Calculated properties

* V4TiC5 (vanadium titanium carbide) in R-3m, #166: HSE06 hybrid DFT N(E) within ~0.2 eV of E_F 0.227 states/eV per atom
* Co3CuAl4 intermetallic in P3m1, #156, at the lattice parameters of Co3CuIn4: optB86b-vdW (remark: doubtful: a control may not isolate what it is meant to, or may not be quite as described) N(E) within ~0.2 eV of E_F 1.063 states/eV per atom, spin polarization around the Fermi energy -56.29 %, maximum local spin moment 1.553 μ_B
* La4Ag3Au intermetallic in P4/mmm, #123, at p = 4 GPa: WC N(E) within ~0.2 eV of E_F 1.073 states/eV per atom
* LaBiS in P4/nmm, -2.4% biaxial strain in the (001) plane: r2SCAN meta-GGA (remark: doubtful: the k-mesh, or the interpolation on it, may be too coarse) N(E) within ~0.2 eV of E_F 0.089 states/eV per atom
* W2CrMn in Fm-3m: WC N(E) within ~0.2 eV of E_F 0.854 states/eV per atom, Fermi-surface average of v_F 3.213 10⁵ m/s
* LaMnNP in P4/nmm, #129, ε_biax = +1.5% in the (001) plane: DFT (PBEsol) N(E) within ~0.2 eV of E_F 0.548 states/eV per atom, spin polarization around the Fermi energy -21.98 %, maximum local spin moment 1.208 μ_B, magnetocrystalline anisotropy energy (positive for an easy axis) 0.082 meV per atom, MAE per unit volume (positive for easy-axis anisotropy) 0.890 MJ/m³, μ_orb of the most magnetic element 0.010 μ_B
* FeCoPd6 intermetallic in P4/mmm, #123, at p = 5 GPa: HSE06 hybrid DFT N(E) within ~0.2 eV of E_F 0.463 states/eV per atom, spin polarization around the Fermi energy -57.65 %, maximum local spin moment 3.751 μ_B
* PdNiSn2 intermetallic in P4mm, #99: DFT (PBEsol) N(E) within ~0.2 eV of E_F 0.361 states/eV per atom, Fermi-surface average of v_F 6.390 10⁵ m/s
* Li4MnTe4 (lithium manganese telluride) in I-42m, #121: PBEsol+SOC N(E) within ~0.2 eV of E_F 0.399 states/eV per atom, maximum local spin moment 3.315 μ_B, maximum absolute local orbital moment 0.142 μ_B
* ZrCuAl intermetallic in P-62m, #189: r2SCAN meta-GGA N(E) within ~0.2 eV of E_F 0.369 states/eV per atom, VRH shear modulus G 77.63 GPa, Young's modulus E in the Hill approximation 194.9 GPa, C11 220.5 GPa, C12 78.77 GPa, C13 100.7 GPa
* Ni2CuIn5 intermetallic in Imm2, #44: rev-vdW-DF2 N(E) within ~0.2 eV of E_F 0.475 states/eV per atom
* CrWP8 (chromium tungsten phosphide) in C2, #5: MS-PBEl N(E) within ~0.2 eV of E_F 0.116 states/eV per atom